DFT results

* Ba₃LiZn₂Cd₃Ga₆ [C2]: PET-OMAD-S (machine-learned potential) volume per atom 23.0 Å³/atom
* Ba₂GeO₄ (barium orthogermanate) [P2₁/m]: hybrid DFT (HSE06) volume per atom 18.2 Å³/atom
* Pb₂GeSe₃ [C2/m]: DFT (r2SCAN) volume per atom 27.1 Å³/atom
* Co₄Ru₃Ni [P4̄m2]: SevenNet-l3i5 (machine-learned potential) volume per atom 11.9 Å³/atom
* Hf₃TiNi₂Si₄ [Amm2]: MS-B86bl volume per atom 15.1 Å³/atom
* SnCdHg₂S₄ [I4̄]: DFT-PBEsol volume per atom 27.0 Å³/atom
* SrCaCu4O6 [Pmm2]: DFT-PBEsol volume per atom 12.6 Å³/atom
* BaAu₂SnSb [I4̄m2]: PET-OMAD-S (machine-learned potential) volume per atom 25.9 Å³/atom